Computed values

Crystal	Case	Functional	Remark	Stable defect charge from VBM to CBM of amorphous In3GaZn2O8 [e]
near-interface oxygen vacancy in a-HfO2/a-In3GaZn2O8	depth in a-HfO2 = 0.1 Å, relative to interface 1	TASK	one site in one model; shallow levels aren't counted; a lower structure may be missing	2